Computed values

AuLiS (space group Fddd, No. 70), Zn_Li defect, 1 in 8 / PET-OMat-S (machine-learned potential) / ΔE_sub: 1.95 eV
β-W-type InNb3 / PBEsol / mean density of states in a window of roughly ±0.4 eV centred on EF: 1.327 states/eV per atom / maximum zone-centre phonon frequency ω_max of the modelled cell: 200.4 cm⁻¹
SnPbSe2 (space group R-3m, No. 166) / r2SCAN (remark: doubtful: it includes the strain energy of another functional's geometry) / formation energy from the elements: -0.55 eV/atom
ordered Mg0.4Zn0.6O (space group I-4m2, No. 119) / PBE / formation energy from the elements: -1.86 eV/atom
SnNiTl2Te4 (space group I-42m, No. 121), (100) face, 8.4 Å film / PBEsol / mean NN distance: 2.735 angstrom / z_max − z_min of the slab's atomic positions: 7.063 angstrom / closest atom–atom distance: 2.503 angstrom
Mg2SnSiN4 (space group I-4) / PBE / min. optical phonon freq. at Γ (imag. as negative): 223.9 cm⁻¹ / one-third of the trace of the high-frequency dielectric tensor: 5.247 / static refractive index n(0) averaged over directions: 2.291 / linear birefringence (e-ray index minus o-ray index): 0.095
Pt3SSe5, P substituting for S in a sheet, 1 in 4 / PBEsol / net magnetic moment of the simulation cell (spin only): 1 Bohr magnetons / largest single-site spin moment (m_max): 0.188 Bohr magnetons
Nb2CN (space group Imm2), (100) surface, 9.0 Å film / SevenNet-0 (machine-learned potential) / E_surf: 1.92 J/m²
SrAl2Si2 (space group P-3m1), (11-20) surface, 6.3 Å film / PBE / mean density of states in a window of roughly ±0.2 eV centred on EF: 0.241 states/eV per atom
HfSSe (space group P-6m2, No. 187), V_Hf^0 defect (next to 6 Se), 24-atom cell / PBE / mean density of states in a window of roughly ±0.4 eV centred on EF: 0.297 states/eV per atom
Mg2Au3 (space group P-3m1, No. 164), (0001) face, 11.2 Å film / LDA (VWN) (remark: doubtful) / mean density of states in a window of roughly ±0.2 eV centred on EF: 0.376 states/eV per atom
VWS4, ultrathin sheet / PBEsol / unit-cell edge length a: 3.143 angstrom / cell parameter along the b axis: 5.456 angstrom / height difference Δz between the highest and lowest atoms: 3.044 angstrom